First-principles data

Task: estimate the BEEF-vdW against the same mixture result for intermetallic ScZnGa (space group P6$_{3}$mc) (compare: mixture).
Answer: BEEF-vdW energy relative to the mixture of competing phases -38 meV/atom